Simulation summary

Formula, System, Method, Remark, Result
aqueous reaction of [Cu(H2O)4]⁺ with N2H4 to form [Cu(N2H4)(H2O)2]⁺ and 2 H2O, "ligand, in any protonation state: hydrazine", r²SCAN-D4/SMD//B3LYP-D4 with no outer waters, the same calculation in ωB97M-V/SMD missed its lab check; the method's mean absolute error on like measurements is 8.8 log units, log10 of the binding constant at 25 °C 8.9
stepwise complex formation [ZrF5(H2O)]⁻ + F⁻ ⇌ [ZrF6]²⁻ + H2O in water, -, PBE0-D3(BJ)/SMD//B3LYP-D4 with 12 explicit outer waters, the same calculation in ωB97M-V/SMD missed its lab check; the method's mean absolute error on like measurements is 2.2 log units, log10 of the binding constant at 25 °C 3.5
reaction [Sn(H2O)5]²⁺ + C2H4NO2⁻ ⇌ [Sn(C2H4NO2)(H2O)2]⁺ + 3 H2O in aqueous solution, "ligand, in any protonation state: glycinate", PBE0-D3(BJ)/SMD//B3LYP-D4 with no outer waters, the same calculation in ωB97M-V/SMD missed its lab check; the method's mean absolute error on like measurements is 8.8 log units, log10 of the binding constant at 25 °C 18.3
aqueous binding of C4H5NO4²⁻ to [Zn(H2O)6]²⁺ yielding [Zn(C4H5NO4)(H2O)3] + 3 H2O, "ligand, in any protonation state: iminodiacetate", ωB97M-V/SMD//B3LYP-D4 with 12 explicit outer waters plus a DLPNO-CCSD(T) correction found without them, the same calculation in ωB97M-V/SMD missed its lab check; the method's mean absolute error on like measurements is 2.3 log units; a structure keeps a stray imaginary mode, log10 of the binding constant at 25 °C 16.1
binding of F⁻ to [CrF(H2O)5]²⁺ in aqueous solution to form [CrF2(H2O)4]⁺ and H2O, -, PBE0-D3(BJ)/SMD//B3LYP-D4 with 12 explicit outer waters, the same calculation in ωB97M-V/SMD missed its lab check; the method's mean absolute error on like measurements is 2.2 log units, log10 of the binding constant at 25 °C 3.0
binding of Cl⁻ to [Co(H2O)6]²⁺ in aqueous solution to form [CoCl(H2O)5]⁺ and H2O, -, PBE0-D3(BJ)/SMD//B3LYP-D4 with 12 explicit outer waters, the same calculation in ωB97M-V/SMD missed its lab check; the method's mean absolute error on like measurements is 2.2 log units, log10 of the binding constant at 25 °C 1.4
aqueous binding of SO4²⁻ to [Pb(H2O)6]²⁺ yielding [Pb(SO4)(H2O)3] + 3 H2O, "ligand, in any protonation state: sulfate", PBE0-D3(BJ)/SMD//B3LYP-D4 with 12 explicit outer waters, the same calculation in ωB97M-V/SMD missed its lab check; the method's mean absolute error on like measurements is 2.2 log units, log10 of the binding constant at 25 °C 4.6
conversion of aqueous [Co(H2O)6]²⁺ to [Co(C3H4N2)(OH)(H2O)4]⁺ by uptake of C3H3N2⁻ and loss of H2O, "ligand, in any protonation state: imidazole", PBE0-D3(BJ)/SMD//B3LYP-D4 with 12 explicit outer waters, the same calculation in ωB97M-V/SMD missed its lab check; the method's mean absolute error on like measurements is 2.2 log units, log10 of the binding constant at 25 °C 10.3
the aqueous equilibrium [Ni(H2O)6]²⁺ + P2O7⁴⁻ ⇌ [Ni(P2O7)(H2O)4]²⁻ + 2 H2O, "ligand, in any protonation state: pyrophosphate", ωB97M-V/C-PCM//B3LYP-D4 with no outer waters, the same calculation in ωB97M-V/SMD missed its lab check, log10 of the binding constant at 25 °C 43.0
the aqueous equilibrium [Sr(H2O)9]²⁺ + C5H7O2⁻ ⇌ [Sr(C5H7O2)(H2O)6]⁺ + 3 H2O, "ligand, in any protonation state: acetylacetonate", ωB97M-V/C-PCM//B3LYP-D4 with no outer waters, the same calculation in ωB97M-V/SMD missed its lab check, log10 of the binding constant at 25 °C 10.1
aqueous equilibrium [Ru(SO4)(H2O)5]⁺ + SO4²⁻ ⇌ [Ru(SO4)2(H2O)4]⁻ + H2O, "ligand, in any protonation state: sulfate", LC-ωPBE-D3(BJ)/SMD//B3LYP-D4 with no outer waters, the same calculation in ωB97M-V/SMD missed its lab check; the method's mean absolute error on like measurements is 8.8 log units, log10 of the binding constant at 25 °C 14.1
reaction [Mn(H2O)6]²⁺ + C3H4N2 ⇌ [Mn(C3H4N2)(H2O)5]²⁺ + H2O in aqueous solution, "ligand, in any protonation state: imidazole", r²SCAN-D4/SMD//B3LYP-D4 with no outer waters, the same calculation in ωB97M-V/SMD missed its lab check; the method's mean absolute error on like measurements is 8.8 log units, log10 of the binding constant at 25 °C 1.8
reaction [Pb(H2O)6]²⁺ + C3H3N2⁻ ⇌ [Pb(C3H4N2)(OH)(H2O)2]⁺ + 3 H2O in aqueous solution, "ligand, in any protonation state: imidazole", r²SCAN-D4/SMD//B3LYP-D4 with no outer waters, the same calculation in ωB97M-V/SMD missed its lab check; the method's mean absolute error on like measurements is 8.8 log units, log10 of the binding constant at 25 °C 14.4
complexation equilibrium [Cu(H2O)4]⁺ + C3H3N2⁻ ⇄ [Cu(C3H4N2)(OH)] + 3 H2O in water, "ligand, in any protonation state: pyrazole", LC-ωPBE-D3(BJ)/SMD//B3LYP-D4 with no outer waters, the same calculation in ωB97M-V/SMD missed its lab check; the method's mean absolute error on like measurements is 8.8 log units, log10 of the binding constant at 25 °C 22.4
conversion of aqueous [Fe(CH3N5)(OH)(H2O)4]²⁺ to [Fe(CH3N5)2(OH)2(H2O)2]⁺ by uptake of CH2N5⁻ and loss of H2O, "ligand, in any protonation state: 5-aminotetrazolate", LC-ωPBE-D3(BJ)/SMD//B3LYP-D4 with no outer waters, the same calculation in ωB97M-V/SMD missed its lab check; the method's mean absolute error on like measurements is 8.8 log units, log10 of the binding constant at 25 °C 10.5
the aqueous equilibrium [Al(H2O)6]³⁺ + C10H12N2O8⁴⁻ ⇌ [Al(C10H12N2O8)]⁻ + 6 H2O, "ligand, in any protonation state: ethylenediaminetetraacetate", ωB97M-V/SMD//B3LYP-D4 with 12 explicit outer waters, this method missed its lab check; the method's mean absolute error on like measurements is 1.8 log units, log10 of the binding constant at 25 °C 32.7; standard Gibbs energy of reaction at 25 °C -186.9 kJ/mol
the aqueous equilibrium [In(H2O)6]³⁺ + C3H3N2⁻ ⇌ [In(C3H4N2)(OH)(H2O)4]²⁺ + H2O, "ligand, in any protonation state: imidazole", ωB97M-V/C-PCM//B3LYP-D4 with no outer waters, the same calculation in ωB97M-V/SMD missed its lab check, log10 of the binding constant at 25 °C 34.9
reaction [Ni(H2O)6]²⁺ + C3H4N2 ⇌ [Ni(C3H4N2)(H2O)5]²⁺ + H2O in aqueous solution, "ligand, in any protonation state: imidazole", r²SCAN-D4/SMD//B3LYP-D4 with 12 explicit outer waters, the same calculation in ωB97M-V/SMD missed its lab check; the method's mean absolute error on like measurements is 1.9 log units, log10 of the binding constant at 25 °C 4.7
the aqueous equilibrium [Pd(H2O)4]²⁺ + C2H3O2⁻ ⇌ [Pd(C2H3O2)(H2O)3]⁺ + H2O, "ligand, in any protonation state: acetate", PBE0-D3(BJ)/SMD//B3LYP-D4 with 12 explicit outer waters, the same calculation in ωB97M-V/SMD missed its lab check; the method's mean absolute error on like measurements is 2.2 log units; a structure keeps a stray imaginary mode, log10 of the binding constant at 25 °C 7.1
formation of [Ru(C7H6N2)(OH)(H2O)4]²⁺ from [Ru(H2O)6]³⁺ and C7H5N2⁻ in aqueous solution with release of H2O, "ligand, in any protonation state: benzimidazole", ωB97M-V/C-PCM//B3LYP-D4 with no outer waters, the same calculation in ωB97M-V/SMD missed its lab check, log10 of the binding constant at 25 °C 42.6
aqueous binding of C4H4O6²⁻ to [Mn(H2O)6]²⁺ yielding [Mn(C4H4O6)(H2O)3] + 3 H2O, "ligand, in any protonation state: L-tartrate", ωB97M-V/SMD//B3LYP-D4 with no outer waters, this method missed its lab check; the method's mean absolute error on like measurements is 8.1 log units, log10 of the binding constant at 25 °C 9.9; standard Gibbs energy of reaction at 25 °C -56.7 kJ/mol
formation of [Ga(H2NSO3)(H2O)5]²⁺ from [Ga(H2O)6]³⁺ and H2NSO3⁻ in aqueous solution with release of H2O, "ligand, in any protonation state: sulfamate", DLPNO-CCSD(T)/CBS//B3LYP-D4 plus ωB97M-V/SMD solvation with no outer waters, the same calculation in ωB97M-V/SMD missed its lab check; the method's mean absolute error on like measurements is 9.5 log units, log10 of the binding constant at 25 °C 4.6
stepwise complex formation [TeF5(H2O)]⁻ + F⁻ ⇌ [TeF6]²⁻ + H2O in water, -, ωB97M-V/SMD//B3LYP-D4 with 12 explicit outer waters, this method missed its lab check; the method's mean absolute error on like measurements is 1.8 log units, log10 of the binding constant at 25 °C -3.9; standard Gibbs energy of reaction at 25 °C 22.4 kJ/mol
conversion of aqueous [Ni(H2O)6]²⁺ to [Ni(H2PO4)(H2O)5]⁺ by uptake of H2PO4⁻ and loss of H2O, "ligand, in any protonation state: phosphate", PBE0-D3(BJ)/SMD//B3LYP-D4 with no outer waters, the same calculation in ωB97M-V/SMD missed its lab check; the method's mean absolute error on like measurements is 8.8 log units, log10 of the binding constant at 25 °C 6.5